Calculated properties

Task: estimate the r2SCAN meta-GGA result for Mo-doped Rh Σ5 (210)[001] symmetric tilt grain boundary (fcc) (on a Rh site at a distance of 1.9 Å from the grain boundary plane, 1 solute atom per 0.81 nm² of boundary) (remark: this method missed its lab check).
Answer: dopant or impurity segregation energy, bulk Rh substitutional site as zero (negative if trapped) 0.10 eV

Task: estimate the DFT (PBEsol) result for F at the Rh/TiN coincidence phase boundary with (111) planes facing each other and N-terminated TiN (one solute per 1.00 nm² of interface, lattice-matched at 16:13 surface cells with a 13.9° twist, mismatch strain of -0.4% and -0.4% taken up by TiN) (remark: not checked against measurements; an idealized interface, with no sites tried inside the TiN; a lower, rearranged form isn't counted).
Answer: E$_{seg}$ at the most favorable segregation site, relative to a substitutional site in bulk Rh (negative if bound) -1.63 eV

Q: What does DFT (PBEsol) give for Al at the coincidence interface of Rh(111) with Al-terminated α-Al2O3(0001) (one solute per 0.75 nm² of interface, lattice-matched at 3:1 surface cells with a 30° twist, mismatch strain of -2.2% and -2.2% taken up by Al$_2$O$_3$) (remark: not checked against measurements; an idealized interface, with no sites tried inside the Al2O3; the cell's two interfaces act on each other across the thin layer)?
A: The E$_{seg}$ at the most favorable segregation site, relative to a substitutional site in bulk Rh (negative if bound) is -0.37 eV.

Task: estimate the r2SCAN meta-GGA result for interfacial Mo in the Rh(111)/SiO$_2$(0001) coincidence interface (crystalline SiO$_2$, α-quartz structure, O-terminated) (one solute per 0.81 nm² of interface, lattice-matched at 13:4 surface cells with a 13.9° twist, mismatch strain of -1.5% and -1.5% taken up by SiO$_2$) (remark: not checked against measurements; an idealized interface, with no sites tried inside the SiO2).
Answer: E$_{seg}$ at the most favorable segregation site, relative to a substitutional site in bulk Rh (negative if bound) -1.08 eV

Q: What does r2SCAN meta-GGA give for Si at the coincidence interface of Rh(111) with Si-terminated 3C-SiC(111) (one solute per 0.75 nm² of interface, lattice-matched at 4:3 surface cells with a 30° twist, mismatch strain of 0.7% and 0.7% taken up by SiC) (remark: not checked against measurements; an idealized interface, with no sites tried inside the SiC)?
A: The E$_{seg}$ at the most favorable segregation site, relative to a substitutional site in bulk Rh (negative if bound) is -0.12 eV.

Task: estimate the r2SCAN meta-GGA result for interfacial P in the Rh(111)/Si$_3$N$_4$(0001) coincidence interface (beta polymorph of Si$_3$N$_4$) (substituting for Rh 1.1 Å from the interface plane, one solute atom per 1.56 nm², matched at 25:3 surface cells, rotated by 30°, Si$_3$N$_4$ strained by 2% and 2%) (remark: not checked against measurements; an idealized interface, with no sites tried inside the Si3N4).
Answer: dopant or impurity segregation energy, bulk Rh substitutional site as zero (negative if trapped) -1.88 eV

Q: What does DFT (PBEsol) give for phosphorus at the coincidence-lattice interface of rhodium (111) with the nitrogen-terminated (0001) face of WC-type TaN (one solute per 1.00 nm² of interface, lattice-matched at 16:13 surface cells with a 13.9° twist, mismatch strain of 1.5% and 1.5% taken up by TaN) (remark: not checked against measurements; an idealized interface, with no sites tried inside the TaN)?
A: The E$_{seg}$ at the most favorable segregation site, relative to a substitutional site in bulk Rh (negative if bound) is -0.61 eV.